1. amorphous Si94B6 oxynitride with 16% N: r2SCAN+rVV10 (remark: a learned potential made the glass) material density 2.351 g/cm3, E 89.9 GPa, average cation CN 3.94, bond length (mean) 1.634 Å, formation energy per atom -2.56 eV per atom
2. melt-quenched amorphous SiO₂-Al₂O₃-SrO-Li₂O (13.7 mol% SrO, 8.6 mol% Al₂O₃ and 5.7 mol% Li₂O, balance SiO₂): r2SCAN with HSE06's shift (remark: a learned potential made the glass) theoretical optical band gap (Tauc) 6.71 eV, n(633 nm) 1.521
3. melt-quenched amorphous Ge₄₈Te₃₂As₂₀: r2SCAN+rVV10 (remark: a learned potential made the glass) material density 5.302 g/cm3, E 33.9 GPa, mean coordination number (MCN) 3.17, bond length (mean) 2.584 Å, formation energy per atom 0.0908 eV per atom
4. melt-quenched amorphous SiO₂-TiO₂-Al₂O₃-B₂O₃ (25.4 mol% TiO₂, 12.1 mol% Al₂O₃ and 3.5 mol% B₂O₃, balance SiO₂): r2SCAN with HSE06's shift (remark: a learned potential made the glass) theoretical optical band gap (Tauc) 4.60 eV, n(633 nm) 1.666
5. amorphous Ge39As23Se38: DFT (r2SCAN) (remark: a learned potential made the glass) static dielectric constant ε0 17.6
6. amorphous La49Ti23Zr16Sc12 oxide: r2SCAN+rVV10 (remark: a learned potential made the glass) material density 5.473 g/cm3, E 97.2 GPa, average cation CN 6.41, bond length (mean) 2.289 Å, formation energy per atom -3.68 eV per atom
7. melt-quenched amorphous HfO₂-Al₂O₃-ZrO₂-TiO₂ (25.3 mol% ZrO₂, 14.9 mol% Al₂O₃ and 8 mol% TiO₂, balance HfO₂): r2SCAN with HSE06's shift (remark: a learned potential made the glass) theoretical optical band gap (Tauc) 4.35 eV, n(633 nm) 2.072
8. amorphous Ta57Si34Nb9 oxide: r2SCAN+rVV10 (remark: a learned potential made the glass) material density 5.726 g/cm3, E 98.3 GPa, average cation CN 5.08, bond length (mean) 1.862 Å, formation energy per atom -2.98 eV per atom
9. melt-quenched amorphous Al₂O₃-HfO₂-ZrO₂-La₂O₃ (16.7 mol% HfO₂, 16.7 mol% ZrO₂ and 4.2 mol% La₂O₃, balance Al₂O₃): DFT (r2SCAN) (remark: a learned potential made the glass) static dielectric constant ε0 11.6
10. melt-quenched amorphous Ta₂O₅-SiO₂ (43.8 mol% SiO₂, balance Ta₂O₅): r2SCAN with HSE06's shift (remark: a learned potential made the glass) theoretical optical band gap (Tauc) 4.94 eV, n(633 nm) 1.914
11. melt-quenched amorphous Al₀.₈B₀.₂O₀.₈₅N₀.₄₄: DFT (r2SCAN) (remark: a learned potential made the glass) static dielectric constant ε0 9.20
12. melt-quenched amorphous Te₄₄As₂₉Ge₂₇: r2SCAN+rVV10 (remark: a learned potential made the glass) material density 5.230 g/cm3, E 24.4 GPa, mean coordination number (MCN) 2.84, bond length (mean) 2.601 Å, formation energy per atom 0.0713 eV per atom
13. melt-quenched amorphous LaO₁.₀₇N₀.₂₉: r2SCAN+rVV10 (remark: a learned potential made the glass) material density 6.026 g/cm3, E 67.0 GPa, average cation CN 5.71, bond length (mean) 2.446 Å, formation energy per atom -3.09 eV per atom
14. melt-quenched amorphous Te₅₈Si₃₀Ge₁₂: r2SCAN with HSE06's shift (remark: a learned potential made the glass) n(1550 nm) 3.206
15. melt-quenched amorphous Al₂O₃-SiO₂-HfO₂ (31.6 mol% Al₂O₃ and 21.1 mol% HfO₂, balance SiO₂): DFT (r2SCAN) (remark: a learned potential made the glass) static dielectric constant ε0 7.94
16. melt-quenched amorphous Te₃₂.₈As₂₇Si₁₉Ge₁₄Se₇.₂: r2SCAN+D3 (remark: a learned potential made the glass) formation energy per atom 0.0323 eV per atom
17. amorphous Si5Te68Se27: r2SCAN with HSE06's shift (remark: a learned potential made the glass) n(1550 nm) 4.418
18. melt-quenched amorphous Hf₀.₆₁Ba₀.₃₉O₀.₇₄N₀.₅₈: r2SCAN with HSE06's shift (remark: a learned potential made the glass) theoretical optical band gap (Tauc) 3.09 eV, n(633 nm) 2.219
19. a-Co₇₀Nb₁₈B₁₂: DFT (r2SCAN) (remark: a learned potential made the glass) material density 8.605 g/cm3, mean coordination number (MCN) 12.2, bond length (mean) 2.528 Å, formation energy per atom 0.0180 eV per atom
20. melt-quenched amorphous TiO₂/MgO-doped SiO₂ (7 mol% TiO₂ and 6 mol% MgO): hybrid DFT (HSE06) (remark: a learned potential made the glass) theoretical electronic gap counting tail states 4.74 eV
21. melt-quenched amorphous P₂O₅/Al₂O₃-doped SiO₂ (9.9 mol% P₂O₅ and 7 mol% Al₂O₃): r2SCAN with HSE06's shift (remark: a learned potential made the glass) theoretical optical band gap (Tauc) 7.51 eV, n(633 nm) 1.485
22. melt-quenched amorphous In₂O₃/Al₂O₃-doped SnO₂ (12.5 mol% In₂O₃ and 6.5 mol% Al₂O₃): r2SCAN with HSE06's shift (remark: a learned potential made the glass) theoretical optical band gap (Tauc) 2.31 eV, n(633 nm) 2.059
23. amorphous Ti89Zr11 oxide: DFT (r2SCAN) (remark: a learned potential made the glass) static dielectric constant ε0 29.4
24. melt-quenched amorphous In₂O₃-SnO₂-GeO₂ (32.1 mol% SnO₂ and 15.3 mol% GeO₂, balance In₂O₃): r2SCAN+rVV10 (remark: a learned potential made the glass) material density 6.619 g/cm3, E 109 GPa, average cation CN 5.67, bond length (mean) 2.107 Å, formation energy per atom -1.78 eV per atom
25. amorphous Ge45Se38Te17: r2SCAN with HSE06's shift (remark: a learned potential made the glass; this method failed a lab check: Tauc gap, between like materials) theoretical optical band gap (Tauc) 0.777 eV
26. melt-quenched amorphous CaO-doped SiO₂ (22 mol% CaO): r2SCAN+rVV10 (remark: a learned potential made the glass) material density 2.497 g/cm3, E 67.1 GPa, average cation CN 4.42, bond length (mean) 1.856 Å, formation energy per atom -3.06 eV per atom
27. melt-quenched amorphous Se₈₂Si₁₈: r2SCAN with HSE06's shift (remark: a learned potential made the glass) n(1550 nm) 2.333
28. melt-quenched amorphous Si₀.₇₃B₀.₂₇O₁.₀₃N₀.₅₆: r2SCAN+rVV10 (remark: a learned potential made the glass) material density 2.365 g/cm3, E 94.2 GPa, average cation CN 3.68, bond length (mean) 1.616 Å, formation energy per atom -2.10 eV per atom
29. melt-quenched amorphous SrO-doped SiO₂ (19 mol% SrO): r2SCAN with HSE06's shift (remark: a learned potential made the glass) theoretical optical band gap (Tauc) 6.53 eV, n(633 nm) 1.539
30. melt-quenched amorphous SnO₂-Ga₂O₃-In₂O₃-ZnO (18.6 mol% Ga₂O₃, 17.9 mol% ZnO and 9.6 mol% In₂O₃, balance SnO₂): r2SCAN with HSE06's shift (remark: a learned potential made the glass) n(633 nm) 2.031
31. melt-quenched amorphous Al₂O₃-HfO₂ (37.9 mol% Al₂O₃, balance HfO₂): DFT (r2SCAN) (remark: a learned potential made the glass) static dielectric constant ε0 13.5
32. melt-quenched amorphous HfO₂-Lu₂O₃ (30.7 mol% Lu₂O₃, balance HfO₂): DFT (r2SCAN) (remark: a learned potential made the glass) static dielectric constant ε0 17.0